| compound | symmetry | system | theory | remark | isotropic ¹⁸¹Ta hyperfine coupling a [MHz] |
|---|---|---|---|---|---|
| ordered Hf0.5Zr0.5O2 | Pc | La_Zr-Ta_Hf complex, polar orthorhombic phase, Hf and Zr in alternate (001) planes, charge -1, spin 1/2, about C1 symmetry, nucleus: Ta with 7 O at 1.93 to 2.30 Å, part of the defect and with the most spin | PBEsol on HSE06 geometries | transition-metal guests' couplings missed their lab check; much of the isotropic part may be the PAW potential's error; the PAW potential made test molecules' isotropic parts too large; the orbital term is left out, and may be large; the isotropic part lacks core polarization | -248 |